B3LYP gives Al2 As1 In3 N2 P2 (Cm) (remark: doubtful: it includes the strain energy of another functional's geometry) an E$_{mix}$ (ref. In$_{3}$Al$_{2}$N$_{3}$P$_{2}$ and In$_{3}$Al$_{2}$As$_{3}$P$_{2}$, both Cm) of 77.07 meV atom⁻¹.